First-principles data

Crystal & Space group & Case & Theory & Remark & Result \\
\hline
OH-terminated m-HfO$_2$($\bar{1}$11) (terminal OH: 2.3 nm⁻², bridging OH: 2.3 nm⁻²) & - & N atom (in C6H18HfN3O3; bonded to 2 C and Hf, and to Hf of the surface; one of 2 alike) of the adsorbed product of the step O-Hf(NMe2)3* + O3 → O-Hf(NMe2)2(NMeCH2-OOOH)* (earlier: Hf(NMe2)4 binds at O-H and loses NMe2 as HNMe2), coverage 0.76 per nm² & HSE06 ΔSCF on r2SCAN+rVV10 geometries & its lab check passed, but had no case like this; the product may have lower forms & N 1s binding energy (referenced to the vacuum level of the adsorbate-free surface, calibrated to one measured line) 403.18 eV \\
aluminium (Al) & Fm$\bar{3}$m & boron interstitial, most stable site, B next to 6 Al, B taken from α-rhombohedral B & r2SCAN+rVV10 on rescaled r2SCAN geometries & the same calculation in r2SCAN missed its lab check on heats of solution & solution energy without ZPE correction 1.54 eV \\
Ru(cyclo[C(C(CH3)2)CHCHC(CH3)CHCH])(chd) adsorbed on Ru(10-11) & - & chd: 1,3-cyclohexadiene & optB88-vdW//rev-vdW-DF2 & the same calculation in rev-vdW-DF2 missed its lab check & formation energy referenced to solid Ru and gas-phase CH$_4$ and H$_2$ 11.70 eV \\
a free-standing (-111) film of 8 cation layers cut from monoclinic (P21/c) ZrO2 & - & with 4 × (O replaced by 2 F) on each face per 44 Å² cell & r2SCAN+rVV10 & not checked against measurements & bond length averaged over cation layer 1 as counted from each of the two surfaces 2.115 Å; bond length averaged over cation layer 2 as counted from each of the two surfaces 2.142 Å; bond length averaged over cation layer 3 as counted from each of the two surfaces 2.141 Å; bond length averaged over cation layer 4 as counted from each of the two surfaces 2.143 Å \\
L12 Ir$_3$Ti & Pm$\bar{3}$m & - & PBEsol + Boltzmann transport with electron-phonon scattering & the same calculation in r2SCAN missed its lab check on Hall coefficients for a constant mean free path & normal Hall coefficient at 295 K (low field, negative for n-type conduction) 2.98 ×10⁻¹⁰ m³/C; lattice-scattering-limited Hall mobility at 295 K 26 cm²/Vs \\
reaction TaF$_4$(NH$_2$)⁺(g) → TaF$_3$(NH$_2$)(g) + F⁺(g) & - & - & ωB97M-V//ωB97X-D3(BJ) & not checked against measurements & 0 K dissociation energy 13.63 eV \\
atomic Cl adsorbed on amorphous SiO2 with 4.1 F per nm² & - & coverage 0.69 per nm² & r2SCAN+rVV10 & not checked against measurements; one small patch, and a learned potential made the glass; the surface is metastable, as it has a lower form & adsorption energy E$_{ads}$ (negative = exothermic) -0.38 eV; E$_{ad}$ referenced to 0.5 Cl$_2$ 0.93 eV \\
the gas-phase dissociative ionization e⁻ + C2F5I → CF2I + CF3⁺ + 2 e⁻ & - & parent molecule: pentafluoroiodoethane & B2GP-PLYP-D3(BJ)//ωB97X-D3(BJ) & this method's mean absolute error is over its lab check's limit & thermochemical threshold E$_{th}$(0 K) 12.81 eV \\
gaseous GeBr4 & - & from the crystal with space group P21/c, 4 formula units per primitive cell & rev-vdW-DF2 & - & permanent dipole moment 0.00 D; harmonic wavenumber of the lowest-frequency vibrational mode 70 cm^-1; mean r(Ge–Br) 2.302 Å \\
(1 0 11) symmetric tilt grain boundary with tilt axis [010] in C11b WSi$_2$ & - & - & DFT (r2SCAN) & not checked against measurements & W$_{sep}$ 3.50 J/m² \\
the aqueous conversion of [As(C6H4O2)(OH)] (trigonal pyramidal, singlet, ligand bound by 2 phenolic O) to [As(C6H5O2)(OH)2] (trigonal pyramidal, singlet, ligand bound by 1 phenolic O, protonated at phenolic O) & - & balanced by liquid water; ligand, in any protonation state: catecholate & LC-ωPBE-D3(BJ)/SMD//B3LYP-D4 with no outer waters & not checked against measurements & standard-state Gibbs free energy change (25 °C) 24.6 kJ/mol \\
isolated system of one neutral ruthenium atom and one neutral tungsten atom & - & lowest electronic state found, head-on collision, by centre-of-mass energy & scalar-relativistic Hartree-Fock & not checked against measurements; lacks spin-orbit coupling, which matters here & classical turning point at 3 eV 1.943 Å; classical turning point at 10 eV 1.631 Å; classical turning point at 30 eV 1.403 Å; classical turning point at 100 eV 1.162 Å \\
one Fe atom on free-standing monolayer 1T-PtS2 with two S vacancies, one in each face and as close as they can be & - & at the transition state for passing through & r2SCAN+rVV10 & - & vertical distance from the sheet midplane 0.19 Å; q$_{Bader}$(Fe) 1.09 e; μ_Fe (Hirshfeld) 3.37 μB; net magnetic moment (spin) 4 μB; shortest Fe–S interatomic distance 2.21 Å; shortest Fe–Pt interatomic distance 2.40 Å \\
AlN(10-10), with one NH2 on each top Al and one H on each top N & - & band of the bend of NH bonded to three Al (the higher in wavenumber of 2 such; 2 modes per cell) at the reacting site before the step N-H* + HfCl4 → N-HfCl3* + HCl, 0.9 nm² cell & DFT (PBEsol) & - & intensity-weighted centroid of the harmonic frequencies 999 cm^-1 \\
the reaction BH3* → BH2* + H* on Mo(110) precovered with 10.7 O per nm² & - & 1.12 nm² cell & RPBE//rev-vdW-DF2 & the layer rearranges into a higher form than its reference, and a lower one may exist; the layer rearranges into a lower form than its reference; the layer has a lower arrangement that the search missed; the barrier may be far too high, as the path may not begin at the reactant's lowest pose; the barrier may be too low, as DFT didn't follow the whole path & reverse reaction barrier with respect to separately adsorbed products 1.25 eV \\
indium gallium zinc oxide (InGaZnO$_4$) & P2/m & manganese atom occupying a gallium lattice site, with its cations ordered, net spin 3 μB at charge +1 and 4 μB at charge 0 & HISS + one-dimensional multiphonon theory with HSE06 coupling & other routes probably dominate; such values missed their lab check badly, and real capture can be far faster & electron trapping cross-section at 300 K, direct multiphonon mechanism, trap charge +1 before capture 7.6e-19 cm²; σ$_p$ (direct multiphonon, 300 K, q = 0) 1.8e-17 cm² \\